DFT results

We ran PBE0-1/3 on KNaZn2As2 (P-3m1) (using the KNaZn2P2 cell parameters) and found that its calculated lowest direct bandgap is 2.709 eV.
We ran r2SCAN on Ba3SrSn2Te6 (Cm) and found that its formation energy is -1.4 eV atom⁻¹.